DFT results

NiIn$_{10}$S$_{10}$ (space group Pbam) by r²SCAN + SOC => magnitude of the valence-band spin splitting 0.00 meV, spin-splitting parameter α of the valence band 0.00 eV Å, magnitude of the conduction-band spin splitting 0.00 meV, spin-splitting coefficient α$_{CB}$ 0.00 eV Å
LaAlGeO5 (space group C2/c) by r²SCAN => minimum Ge–O interatomic distance 1.75 angstrom, minimum Al–O interatomic distance 1.82 angstrom, minimum La–O interatomic distance 2.34 angstrom